Computed values

Compound & Space group & System & Theory & Remark & Result \\
\hline
Sr$_{2}$Ag$_{4}$ZnSn$_{3}$ & P-4m2, tetragonal & neutral V$_\text{Ag}$ center (site 2 of 3), 30-atom supercell & optB88-vdW & - & density of electronic states g(E) within roughly 0.4 eV on either side of the Fermi level 0.482 states/eV per atom \\
Sc$_{6}$S$_{5}$ & C2/m, monoclinic & neutral V$_\text{Sc}$ center (site 2 of 2), 33-atom supercell & LDA & - & density of electronic states g(E) within roughly 0.4 eV on either side of the Fermi level 0.490 states/eV per atom \\
PdNF & P-1 & neutral Pd vacancy, 36-atom cell & r²SCAN & doubtful: it relaxed to a cell whose proportions differ from the given one's by over 8% & density of electronic states g(E) within roughly 0.4 eV on either side of the Fermi level 0.202 states/eV per atom \\
Pt3Al & I4/mcm & Na substituting for Al, 1 in 8 & r²SCAN & - & density of electronic states g(E) within roughly 0.4 eV on either side of the Fermi level 0.604 states/eV per atom \\
ordered Ta$_{0.5}$Nb$_{0.5}$C & P4/nmm, tetragonal & Mo$_\text{Nb}$ center, sublattice concentration 1/8 & GGA-PBEsol & - & density of electronic states g(E) within roughly 0.4 eV on either side of the Fermi level 0.344 states/eV per atom \\
Hf$_{3}$Zr$_{4}$TaN$_{8}$ & P3m1, trigonal & O$_\text{N}$ center (site 3 of 8), doped with 4.17% oxygen & mBEEF & - & density of electronic states g(E) within roughly 0.4 eV on either side of the Fermi level 0.274 states/eV per atom \\
Ti$_{6}$Al$_{2}$P & P-62m, hexagonal & neutral V$_\text{Ti}$ center (13-fold site), 54-atom supercell & optB86b-vdW & - & density of electronic states g(E) within roughly 0.4 eV on either side of the Fermi level 1.028 states/eV per atom \\
TiMoSSe$_{3}$ & P-6m2, hexagonal & vanadium substitutional on Ti, sublattice concentration 1/6 & rev-vdW-DF2 & - & density of electronic states g(E) within roughly 0.4 eV on either side of the Fermi level 0.384 states/eV per atom; spin polarisation in the vicinity of the Fermi level 10.30 %; cell spin magnetic moment 1.187 μ_B; largest local spin magnetic moment μ$_{spin}$ 0.721 μ_B \\
La$_{2}$PdCu$_{3}$Al$_{4}$ & P-4m2, tetragonal & - & LDA & - & density of electronic states g(E) within roughly 0.4 eV on either side of the Fermi level 0.678 states/eV per atom \\
ScZrSnC & P-6m2, hexagonal & neutral Sn$_\text{i}$ center, 32-atom supercell & GGA-PBEsol & - & density of electronic states g(E) within roughly 0.4 eV on either side of the Fermi level 0.348 states/eV per atom \\
Sc$_{7}$Hf$_{2}$ & P-31m, trigonal & - & LDA & - & density of electronic states g(E) within roughly 0.4 eV on either side of the Fermi level 1.650 states/eV per atom \\
La$_{2}$Pd$_{3}$InSn$_{4}$ & P-4m2, tetragonal & neutral V$_\text{Sn}$ center (site 3 of 3), 30-atom supercell & HSE & - & density of electronic states g(E) within roughly 0.4 eV on either side of the Fermi level 0.380 states/eV per atom \\